Relaxed structures from a DFT study of the aqueous cleavage of the In-P bond of In(OH)2(H2O)-PH2 (a cluster model of InP) by HF; no further explicit waters

They can include metastable forms and fragments. Learned potentials proposed many of the starting structures.

An intermediate (1 F, 7 H, 1 In, 3 O and 1 P atoms, singlet), relaxed in B3LYP-D4 in a continuum of water:
13
pbc="F F F"
O -0.355 -1.748 -0.932
In -0.211 0.089 0.015
O -0.978 0.947 -2.084
O 0.129 -0.99 2.144
P 1.555 1.835 0.346
F -2.123 0.423 0.74
H -0.131 -2.447 -0.299
H -1.191 1.895 -2.048
H -0.475 -1.735 2.301
H 1.021 -1.367 2.222
H 2.461 0.922 0.951
H 2.089 1.656 -0.96
H -1.792 0.518 -2.396
